We ran HSE06 on Zr at the In position in wurtzite InN (net charge +1 e) and found that its on-site force constant of Zr along the softest direction is 22.0 eV/Å², its intermediate principal on-site spring constant k_mid of zirconium is 24.2 eV/Å² and its on-site IFC of Zr (stiffest axis) is 24.2 eV/Å².